First-principles data

## orthorhombic BaTiO3(010) grown on BP(110)
r2SCAN+rVV10 results
W_sep: 1.57 J m⁻²
shortest nearest-neighbor distance across the interface: 1.45 Å
interfacial dipole energy: -1.79 eV

## I-42d AgAlSe2(101) on C2/c LaNbO4(22-1)
r2SCAN+rVV10 results
W_sep: 0.89 J m⁻²
shortest nearest-neighbor distance across the interface: 1.75 Å
interfacial dipole energy: 0.92 eV

## P-3m1 SrMg2As2(10-11) on F-43m BN(110)
r2SCAN+rVV10 results
W_sep: 0.64 J m⁻²
shortest nearest-neighbor distance across the interface: 2.14 Å
interfacial dipole energy: -0.67 eV

## Mg3NF3(100) grown on CaIn2P2(10-10)
r2SCAN+rVV10 results
W_sep: 0.68 J m⁻²
shortest nearest-neighbor distance across the interface: 2.42 Å
interfacial dipole energy: -1.43 eV

## Fm-3m Na2S(111) on P-1 Fe3Al2Si3(001)
r2SCAN+rVV10 results
W_sep: 1.00 J m⁻²
shortest nearest-neighbor distance across the interface: 2.37 Å
interfacial dipole energy: -3.13 eV

## Fm-3m CaO(100) on R-3m KLuS2(0001)
r2SCAN+rVV10 results
W_sep: 0.25 J m⁻²
shortest nearest-neighbor distance across the interface: 2.69 Å
interfacial dipole energy: 0.49 eV

## AlInN2(010) [wurtzite (10-10)] grown on AgScO2(0001)
r2SCAN+rVV10 results
W_sep: 2.25 J m⁻²
shortest nearest-neighbor distance across the interface: 2.12 Å
interfacial dipole energy: 1.06 eV

## Al(001) deposited on TaSi2(11−21)
r2SCAN+rVV10 results
W_sep: 2.51 J m⁻²
Wad (capped at 2γ_metal): 2.39 J m⁻²
wetting angle θ: 0 °
interface spacing: 1.84 Å

## Im-3m Cr(110) on F-43m ZrCoBi(110)
r2SCAN+rVV10 results
remark: this method failed a lab check: work of separation
W_sep: 3.41 J m⁻²

## CoSi(110) grown on Sr3SnO(110)
r2SCAN+rVV10 results
W_sep: 1.49 J m⁻²
shortest nearest-neighbor distance across the interface: 2.79 Å
contact potential: 3.27 eV

## Rh(111) deposited on diamond-structured C(111)
r2SCAN+rVV10 results
remark: this method failed its lab check
W_sep: 2.71 J m⁻²
Wad (capped at 2γ_metal): 2.71 J m⁻²
wetting angle θ: 89 °
observed: Rh on C (graphite): work of adhesion 3.185 J/m² (2273 K, liquid metal, carbon-free melt, non-equilibrium contact)

## Bi(0001) deposited on BeAl2O4(101)
r2SCAN+rVV10 results
remark: this method failed a lab check: a work of adhesion's change between two substrates
W_sep: 0.41 J m⁻²
Wad (capped at 2γ_metal): 0.41 J m⁻²

## Fm-3m Ag(110) on Pnma Co2Si(001)
r2SCAN+rVV10 results
W_sep: 2.33 J m⁻²
shortest nearest-neighbor distance across the interface: 2.45 Å
contact potential: -0.55 eV

## hexagonal BN(0001) grown on Sb2S3(100)
r2SCAN+rVV10 results
W_sep: 0.25 J m⁻²
shortest nearest-neighbor distance across the interface: 3.15 Å
interfacial dipole energy: -0.11 eV

## NiSb(10-10) grown on PrB6(111)
r2SCAN+rVV10 results
W_sep: 0.84 J m⁻²
shortest nearest-neighbor distance across the interface: 2.32 Å
contact potential: 0.73 eV

## C2/c ZrMo2O8(001) on Pbam PbZrO3(100)
r2SCAN+rVV10 results
W_sep: 0.83 J m⁻²
shortest nearest-neighbor distance across the interface: 1.93 Å
interfacial dipole energy: 0.28 eV